* CaCd(SO₄)₂ [No. 119], (100) surface: r2SCAN surface energy per unit area 0.35 J m⁻²
* Zr₆RuO [No. 2]: r2SCAN net magnetic moment μ 0.00 μB/atom
* Ba₂InSbO₆ [No. 225]: r2SCAN density ρ 7.08 g cm⁻³, formation energy ΔEcp relative to the most competing phases -73 meV atom⁻¹, cohesive energy 5.02 eV atom⁻¹; vs measured: Ba2InSbO6 (tetragonal): density = 7.33 g/cm³
* Pd₇Te [No. 225]: r2SCAN bulk modulus B0 168 GPa